First-principles data

Formula, Case, Theory, C-H bond length in the transition state (breaking bond) [Å], Transition-state H–O distance for the bond being formed [Å], "ν_imag of the transition state (magnitude, slab frozen) [cm^-1]", net QTAIM charge on the adsorbate in the transition state [e], ΔE_ZPE‡ for the forward reaction [eV]
reaction tmm* + O* → CH2C(CH)CH2* + OH* on Ru(0001), tmm: trimethylenemethane, rev-vdW-DF2, 1.50, 1.24, 1521, -1.20, -0.20